Cs2PtI3F3 in Fmm2 by PET-MAD-S 1.6 (machine-learned potential) => average volume per atom 33.9 A^3/atom